Q: What does PET-OMat-S (machine-learned potential) give for Na2SrPbI6 (R3)?
A: The energy of formation is -1.33 eV per atom.

Task: estimate the r2SCAN result for V2Ir3Sn (P4/mmm).
Answer: energy of formation -0.31 eV per atom

Q: What does SCAN+rVV10 give for SrCaTiPtO6 (I-4)?
A: The energy of formation is -2.72 eV per atom.

Task: estimate the r2SCAN+D3(BJ)-ATM result for SrMgAgSi2 (I-4m2).
Answer: energy of formation -0.40 eV per atom

Q: What does r2SCAN give for AlTaO4 (Cmmm)?
A: The energy of formation is -3.15 eV per atom.

Task: estimate the PET-OMAD-S (machine-learned potential) result for ZrTaC (C2/m).
Answer: energy of formation -0.63 eV per atom

Task: estimate the r2SCAN+D3(BJ)-ATM result for MgZn2In2O6 (R3m) (remark: doubtful: it includes the strain energy of another functional's geometry).
Answer: energy of formation -1.90 eV per atom

Task: estimate the r2SCAN+D3(BJ) result for Au2CuPS4 (I-4).
Answer: energy of formation -0.16 eV per atom